r2SCAN+rVV10 run on (101)-oriented alpha-cristobalite SiO2 with a silanol number of 4.9 OH/nm2 (all single silanols), reaction Ge-O-H* + Sn(NMe2)4 → Ge-O-Sn(NMe2)3* + HNMe2 (next cycle's ligand exchange; following O-H* + GeCl4 → O-GeCl3* + HCl and then O-GeCl3* + H2O → O-GeCl2(OH)* + HCl and then O-GeCl2(OH)* + H2O → O-GeCl(OH)2* + HCl and then O-GeCl(OH)2* + H2O → O-Ge(OH)3* + HCl; the grafted Ge is bonded to one O of the surface), 1.63 nm² cell (remark: not checked against measurements) finished: reactant adsorption energy (negative if bound) = -1.65 eV, reaction energy from separated reactants to separated products = -1.16 eV, E(separated products) − E(separated reactants) at the best site found = -1.44 eV, ΔE (separated reactants → adsorbed products, before desorption) = -2.07 eV, volatile by-product desorption energy = 0.91 eV